compound & case & method & remark & result \\
\hline
β-Si3N4(0001) surface with 6.0 NH2 and 6.0 NH groups per nm² & etch step (*N)2(*NH)SiF + HF(g) + NH3(g) → (*N)2SiF2···*NH2 + NH3(g) (HF adding across the Si-N back bond (to *NH), with NH3 as the proton's relay), cell area 1.50 nm² & rev-vdW-DF2//r2SCAN+rVV10 & not checked against measurements & co-adsorption energy of both molecules before reaction (negative if bound) -1.17 eV; reaction energy (from the separated reactants to the separated products) 0.18 eV; reaction energy (from the separated reactants to the adsorbed products, before desorption) -0.24 eV; desorption energy of the gaseous product 0.42 eV \\
amorphous SiO2 with 4.1 OH per nm² & etch step (*O)3Si(OH) + HF(g) + NH3(g) → (*O)2SiF(OH) + *OH + NH3(g) (HF breaking the Si-O back bond, with NH3 as the proton's relay), at a site where one Si atom starts bonded to O at 1.59, O at 1.61, O at 1.64, O at 1.65 Å, 1.45 nm² cell & rev-vdW-DF2//r2SCAN+rVV10 & not checked against measurements; a proton is already shared or passed in the adsorbed state; one patch of a glass that a learned potential made; one site of one small amorphous model; the surface is metastable, as it has a lower form & co-adsorption energy of both molecules before reaction (negative if bound) -1.81 eV \\